compound, space group, system, lab value, method, remark, result
Na3Li3Sb2F12, Ia-3d, -, -, rev-vdW-DF2, -, magnetization M 0.00 μB per atom
AlSiO2N, Cc, -, -, GW (G₀W₀@r2SCAN), -, calculated Eg 7.37 eV
Na3SnBi2, P4/mmm, -, -, r2SCAN+rVV10, -, shear modulus G 17 GPa; Young's modulus E 44 GPa
RuWN2, P63/mmc, -, -, r2SCAN+rVV10, -, ρ_calc 13.01 g/cc; ΔE vs. competing phases 534 meV/atom; cohesive energy 6.03 eV atom⁻¹; density of states at the Fermi energy 0.44 per eV per atom
Nb6V3O11, C2/m, -, -, r2SCAN+U, -, magnetization M 0.00 μB per atom
Ni9MnTi6O24, R3, -, -, r2SCANh, the magnetic order is undecided, largest site-resolved magnetic moment 2.47 μB; saturation magnetization 0.27 T; energetic preference for ferromagnetism over the lowest-lying alternative ordering -20 meV per magnetic atom
LiNi8O9, R-3, "double counting: following, bands: r2scan, kelvin: 600, wavelength: 5000", -, "r2SCAN+DMFT at 600 K with no U on the anions, paramagnetic, from the conductivity under 0.5 eV", -, DMFT plasma energy from the partial conductivity sum rule with a cutoff of 0.5 eV 1.93 eV
Cu2In3Sn, R3m, -, -, r²SCAN, -, magnetization M 0.00 μB per atom
FeTiTaO6, P42nm, -, -, r2SCAN+U, without LO-TO splitting, highest-frequency Γ mode without LO–TO splitting 841 cm⁻¹
ZnTeO3, Pnma, -, ZnTeO3 (Pbca): formation enthalpy = -717.4 kJ/mol (crystalline), r²SCAN, -, formation energy per atom -1.26 eV atom⁻¹
Cs2MoO3, Cmcm, -, -, r2SCAN+U, -, formation energy per atom -1.82 eV atom⁻¹
LiCuIn2Te4, I-4, "bands: hse06, direction: fastest, kelvin: 300, field: 100, length: 50, height: 0.5", -, "ensemble Monte Carlo (on r2SCAN's valleys corrected by HSE06, with an input set by hand)", with an input chosen by hand, maximum electron drift velocity 1.22 10⁷ cm/s; E-field to attain 90% of max. electron velocity 10 kV/cm; field strength at which the electron drift velocity vd peaks 14 kV/cm; (v_peak − vd(2E_peak))/v_peak for electrons 25 %; drift velocity of electrons in an electric field of 100 kV/cm 0.49 10⁷ cm/s; ensemble-averaged electron energy at a field strength of 100 kV/cm 0.689 eV
K2TiTeO6, Fm-3m, (2 1 1) surface plane, -, r²SCAN, -, surface formation energy 0.87 J m-2
NdHf3S6, I41/amd, -, -, r2SCAN+rVV10, -, volume per atom 22.1 Å3/atom
InNbO2F, P4/mmm, -, -, r²SCAN, -, largest site-resolved magnetic moment 0.50 μB; saturation magnetization 0.00 T; magnitude of the spin polarisation P at the Fermi energy 0.00 %; energetic preference for ferromagnetism over the lowest-lying alternative ordering -23 meV per magnetic atom
Mg2AlF7, P-1, (1 2 0) surface plane, -, r²SCAN, -, surface formation energy 0.80 J m-2
LuSc5Au6Sb8, P1, -, -, r2SCAN+rVV10, -, magnetization M 0.00 μB per atom
ZnGa2GeP4, I-42m, temperature: 300, -, r2SCAN+rVV10, -, "r2SCAN Boltzmann-transport lattice thermal conductivity κl along the best-conducting direction at 300 K 59.73 W/mK; isotopically pure average lattice thermal conductivity at 300 K (r2SCAN, BTE) 65.22 W/mK; four-phonon (4ph) share of scattering among the phonons responsible for heat transport at 300 K from the Peierls–Boltzmann equation in r2SCAN 10.4 %; cutoff MFP giving half of the total lattice thermal conductivity at 300 K by the BTE with the r2SCAN meta-GGA 635.1 nm; phononic thermal conductivity κph parallel to the crystallographic a axis at 300 K from the BTE at the r2SCAN level 59.31 W/mK; κL along b at 300 K (r2SCAN, phonon BTE) 59.31 W/mK"
PbSe, Cmcm, -, PbSe (Fm-3m): refractive index = 4.624 (at 1060 nm), "HSE06, on the structure from rev-vdW-DF2, of the electrons alone, at long wavelengths", -, birefringence Δn calculated with HSE06 0.822; HSE06 refractive index 3.832
K6InO3, C2/m, -, -, r2SCAN+rVV10, -, magnetization M 0.00 μB per atom
Ge3Te2Cl6, P-3, "wavelength: 555, thickness: 200", -, r2SCAN+rVV10, -, "minimum ħω_p over polarizations 0.00 eV; principal plasma energy ratio ħω_p,mid/ħω_p,max 1; photon-energy span of the optically clear window above the lowest-lying plasmon mode 0.00 eV; 555 nm reflectivity 18 %; −Re(ε)/Im(ε) at a wavelength of 555 nm 0.00; color coordinate L* 49"
IrBeB3, Pmn21, (1 0 0) surface plane, -, PBEsol, -, surface formation energy 2.52 J m-2
Ba2LaAs2Cl, Pmmn, -, -, HSE06, -, formation energy per atom -1.81 eV atom⁻¹
AgO, C2/c, (1 1 0) surface plane, -, PBEsol, -, electron work function 5.82 eV
Al2PS, P4/mmm, spin-orbit: if heavy, -, r²SCAN, -, "minimum over directions of the phonon-limited resistivity ρ at 300 K (r2SCAN, with SOC correction if any) 8.18 uOhm cm; resistivity along the most resistive direction divided by that along the least resistive (r²SCAN, any spin-orbit correction included) 1.15; phonon-limited resistivity at 77 K from the Ziman formula (r2SCAN, including any spin-orbit correction) 0.80 uOhm cm; phonon-limited TCR at 300 K (r2SCAN, including any SOC correction) 0.398 % per K; τ_Drude (300 K, r2SCAN, SOC-corrected where applicable) 13.0 fs; bare plasma frequency from the r2SCAN functional, after any correction for spin-orbit effects 6.48 eV"
ZnGeClF3, P213, -, -, HSE06, -, volume per atom 23.4 Å3/atom
PtS, P42/m, -, -, HSE06, -, magnetization M 0.00 μB per atom
Al4Si3N8, P3m1, -, -, r²SCAN, -, shear modulus G 121 GPa; Young's modulus E 299 GPa
Fe2IrAu5, P4/mmm, -, -, r²SCAN, -, shear modulus G 42 GPa; Young's modulus E 117 GPa
CsZnInAs2, Cccm, -, -, HSE06+D3, -, formation energy per atom -0.46 eV atom⁻¹
Zn3(PO4)2, R-3m, -, Zn3(PO4)2 (phase not stated): formation enthalpy = -2892 kJ/mol (298 K), PBEsol, -, formation energy per atom -1.88 eV atom⁻¹
Te3O8, C2, -, -, HSE06, -, formation energy per atom -0.83 eV atom⁻¹